Simulation summary

Q: What does r2SCAN give for the (001) facet of Hf2Te [#12] (outermost layer HfTe, subsurface Te)?
A: The surface energy σ is 0.61 J m⁻².

Q: What does HSE06 give for the (100) surface of Ba4TiP4 [P-43n] (ending in 4 Ba (out of Ba4P2) over 2 Ba, 2 P, 4 P and 3 Ti, from the bulk band edges)?
A: The electron affinity (EA) is 1.03 eV.

Task: estimate the HSE06 result for the C-vacancy pair (C_Si–V_Si) in beta-Si3N4 [#176] (remark: the host may rearrange around C_Si–v_Si(-1); the host may rearrange around C_Si–v_Si(-2); C_Si–v_Si can rearrange into a lower defect).
Answer: (-1/-2) thermodynamic transition level above the valence band edge 2.29 eV and (-1/-2) thermodynamic transition level below the conduction band edge 3.49 eV

Task: estimate the HSE06 result for the (110) surface of KInP2O7 [P21/c] (ending in O over half a plane of K2O2 and K, from the bulk band edges).
Answer: valence band maximum below the vacuum level 8.05 eV

Q: What does HSE06 give for the (11-20) facet of LiNbO3-type NiTiO3 (outermost layer O, subsurface O and O, from the bulk band edges)?
A: The valence band maximum below the vacuum level is 7.84 eV.

Q: What does HSE06 give for Cl on Se's site in BaSe2 [C2/c]?
A: The (+1/-1) thermodynamic transition level above the valence band edge is 0.75 eV and the (+1/-1) thermodynamic transition level below the conduction band edge is 0.89 eV.

Q: What does r2SCAN give for the (201) facet of MnZr2Se4 [#12] (outermost layer Mn0.5Se0.5 (out of MnSe2), subsurface a half layer of Zr, a half layer of Se, a half layer of Se, a half layer of Zr, Mn0.5Se1.5 (out of MnSe2) and Zr)?
A: The workfunction is 3.91 eV.

Task: estimate the HSE06 result for the (0001) facet of Mg3Ta6O11 [#164] (outermost layer a half layer of Mg, subsurface Mg and 3 O, from the bulk band edges).
Answer: electron affinity (EA) 2.08 eV

Q: What does DD-RSH-CAM give for a F substitutional on Se in γ-InSe (Wyck. 3a, frac. coords. 0 0 0.28)?
A: The no-phonon line energy for hole trapping by the defect in charge state 0 is 1.05 eV, the structural relaxation energy after a defect of charge 0 captures a hole is 0.67 eV, the mean energy of the phonons coupled to hole capture by a centre of charge 0 is 16 meV, the Huang–Rhys factor S (lower bound, hole capture, q = 0) is 41.8 and the classical energy barrier for hole capture by multiphonon emission at charge 0 is 0.05 eV.

Task: estimate the r2SCAN result for the (110) facet of Ir2AuZn3 [#65] (outermost layer Zn, subsurface Ir, Zn and Ir).
Answer: workfunction 4.51 eV

Task: estimate the r²SCAN with HSE06 band edges result for a K substitutional on Hf in ferroelectric orthorhombic HfO2.
Answer: zero-phonon line energy E_ZPL for capture of an electron by the defect with charge -2 4.30 eV, Franck–Condon shift for electron capture at charge -2 1.43 eV, mean phonon energy ħω for electron capture at q = -2 63 meV, Huang–Rhys factor S (lower bound, electron capture, q = -2) 22.6, classical barrier for electron capture by multiphonon emission at a center of charge -2 1.45 eV and peak emission energy E_em for electron capture at charge -2 (if radiative) 2.88 eV

Task: estimate the r2SCAN result for the (101) surface of CaLa2Cu2O6 [I4/mmm] (ending in CuO over O).
Answer: lowest empty surface level below the bottom of the conduction band 0.25 eV and direction-averaged surface stress (tensile positive) 1.4 N/m